{"compound": "HP-clinoenstatite MgSiO3", "system": "substitutional chromium impurity at the silicon site (CrSi), 1 in 8", "method": "DFT (PBEsol)", "substitution energy [eV]": 3.64}
{"compound": "Mg6S5Se", "space_group": "C2/m", "system": "(010) surface, 5.5 Å film", "method": "DFT (r2SCAN)", "electron affinity [eV]": 3.62}
{"compound": "NbW3S7Se", "space_group": "Cm", "method": "r2SCAN+D3(BJ)", "formation energy [eV per atom]": -1.01}
{"compound": "RhCo2", "space_group": "Fd-3m, cubic", "method": "DFT (PBEsol)", "remark": "doubtful: the average over energy may be far from the value at the Fermi level itself, and can even change the other way", "spin polarisation near the Fermi level [%]": -66.37}
{"compound": "MgZn2S3(100) slab", "space_group": "I-4m2, tetragonal", "system": "5.8 Å film", "method": "r2SCAN+D4", "remark": "doubtful: it includes the strain energy of another functional's geometry", "surface energy [J/m²]": 0.72}
{"compound": "ordered Si0.5Ge0.5(001) slab", "space_group": "C2/m, monoclinic", "system": "6.7 Å film, hydrogen-capped", "method": "DFT (PBEsol)", "remark": "doubtful: the cell's symmetry or starting geometry may have kept it from a lower structure", "distance between the film's outermost nuclei other than H [Å]": 5.336}
{"compound": "CaIn2SnBi2", "space_group": "Pmc21", "system": "(110) surface, 12.7 Å film", "method": "DFT (PBEsol)", "mean distance to the nearest neighbour [Å]": 3.083, "distance between the film's outermost nuclei [Å]": 11.95, "shortest distance between two atoms [Å]": 2.987}
{"compound": "ordered Mg0.5Zn0.5La2", "space_group": "P4/mmm, tetragonal", "system": "neutral magnesium-on-zinc antisite defect (MgZn), 24-atom cell, from the pure elements", "method": "OFR2", "remark": "doubtful: it includes the strain energy of another functional's geometry", "formation energy [eV]": 0.43}
{"compound": "PtPdNi3", "space_group": "C2/m", "system": "neutral Pd-on-Ni antisite (next to 10 Ni and 2 Pt), 30-atom cell", "method": "DFT (r2SCAN)", "mean outward shift of the defect site's first shell of neighbours [Å]": 0.052, "largest shift of a host atom [Å]": 0.105}
{"compound": "Cd2HgS3", "space_group": "P1, triclinic", "system": "substitutional copper impurity at the cadmium site (CuCd) (site 2 of 3), 1 in 12", "method": "hybrid DFT (HSE06)", "remark": "doubtful: it includes the strain energy of another functional's geometry", "substitution energy [eV]": 1.85}
{"compound": "CaRhAl5", "space_group": "P4/mmm, tetragonal", "method": "DFT (PBEsol)", "density of states within about 0.4 eV of the Fermi level [states/eV per atom]": 0.352}
{"compound": "CsLaTe2", "space_group": "R-3m, rhombohedral", "system": "neutral tellurium vacancy (VTe), 28-atom cell, from the pure elements", "method": "AM05", "remark": "doubtful: it includes the strain energy of another functional's geometry", "formation energy [eV]": 3.84}
{"compound": "VMnRuCo(110) slab", "space_group": "F-43m, cubic", "system": "8.2 Å film", "method": "TM", "remark": "doubtful", "density of states within about 0.2 eV of the Fermi level [states/eV per atom]": 0.914, "spin polarisation near the Fermi level [%]": 2.87, "largest spin moment on one atom [μB]": 3.690}
{"compound": "Ba2GaTe4", "space_group": "P21/m, monoclinic", "system": "substitutional phosphorus impurity at the tellurium site (PTe) (site 2 of 3), 1 in 16", "method": "hybrid DFT (HSE06)", "remark": "doubtful: the k-mesh, or the interpolation on it, may be too coarse", "substitution energy [eV]": 2.17}
{"compound": "RhNiSi4", "space_group": "R-3m", "system": "(11-20) surface, 7.8 Å film", "method": "r2SCAN+rVV10", "work function [eV]": 5.05}
{"compound": "LaSb", "system": "(110)-oriented slab, about 15 Å thick", "method": "PBEsol+SOC", "remark": "doubtful", "density of states within about 0.2 eV of the Fermi level [states/eV per atom]": 0.472}
{"compound": "Zr6RuTeSe", "space_group": "P-6", "method": "HSE12s", "volume [Å³ per atom]": 20.5}
{"compound": "CuSe2(0001) slab", "space_group": "P63/mmc, hexagonal", "system": "9.7 Å film", "method": "DFT (LDA)", "density of states within about 0.2 eV of the Fermi level [states/eV per atom]": 1.038}
{"compound": "Ga3Al3PSb5", "space_group": "Pmm2", "system": "Te substituting for Sb (site 4 of 5), 1 in 10", "method": "DFT (LDA)", "remark": "doubtful: it includes the strain energy of another functional's geometry", "substitution energy [eV]": 0.22}
{"compound": "LiBS2", "space_group": "I-42d, tetragonal", "method": "PBEsol+SOC", "remark": "doubtful: it includes the strain energy of another functional's geometry", "formation energy [eV per atom]": -0.85}
{"compound": "IrNi6Cu5", "space_group": "Immm, orthorhombic", "method": "PBEsol+DMFT", "largest lasting moment of a d shell in the paramagnet [μB]": 0.238, "largest instantaneous moment of a d shell [μB]": 1.018, "mass enhancement of the quasiparticles": 1.737}
{"compound": "CaGaAl2", "space_group": "Pnma, orthorhombic", "method": "TM", "density of states within about 0.4 eV of the Fermi level [states/eV per atom]": 0.339}
{"compound": "V9W", "space_group": "P21/m", "system": "(010) surface, 4.2 Å film", "method": "hybrid DFT (HSE06)", "remark": "doubtful: it includes the strain energy of another functional's geometry", "surface energy [J/m²]": 2.80}
{"compound": "BaCaRh2Ge2", "space_group": "P4mm, tetragonal", "method": "DFT (r2SCAN)", "lattice constant a [Å]": 4.163, "lattice constant c [Å]": 8.511}
{"compound": "NbCo2B2", "space_group": "Cmc21, orthorhombic", "method": "SevenNet-l3i5 (machine-learned potential)", "bulk modulus [GPa]": 270}
{"compound": "La3Ga3Al", "space_group": "P-1", "system": "neutral La vacancy (next to 2 Al, 6 Ga and 4 La), 28-atom cell", "method": "hybrid DFT (HSE06)", "density of states within about 0.4 eV of the Fermi level [states/eV per atom]": 0.486}
{"compound": "BaSI(010) slab", "space_group": "C2/m, monoclinic", "system": "12.7 Å film", "method": "HSEsol+SOC", "computed smallest direct gap [eV]": 2.600}
{"compound": "Sc2InAl2N5", "space_group": "Imm2, orthorhombic", "method": "optPBE-vdW", "remark": "doubtful: it includes the strain energy of another functional's geometry", "formation energy [eV per atom]": -1.22}
{"compound": "PtAu3", "space_group": "C2/m, monoclinic", "system": "neutral gold vacancy (VAu) (site 2 of 3), 32-atom cell, Pt-rich", "method": "WC", "remark": "doubtful: it includes the strain energy of another functional's geometry", "formation energy [eV]": 1.61}
{"compound": "CaRu2Zn2B", "space_group": "P4/mmm", "system": "neutral B vacancy, 24-atom cell, from the pure elements", "method": "r2SCAN+SOC", "formation energy [eV]": 2.34}
{"compound": "RbSmC2O6", "space_group": "C2/c, monoclinic", "method": "DFT (PBEsol)", "volume [Å³ per atom]": 14.1}
{"compound": "ordered ZrSi1.25Ge0.75", "space_group": "Cm, monoclinic", "method": "DFT (r2SCAN)", "formation energy [eV per atom]": -0.64}